Au1 Cs1 Te3 Th1 in Cmcm, Mössbauer hyperfine parameters of 197Au by r2SCAN+rVV10 -> quadrupole splitting (Au) -0.40 mm/s, field gradient Vzz (Au) -3.81 ×10²¹ V/m², field gradient's asymmetry (Au) 0.04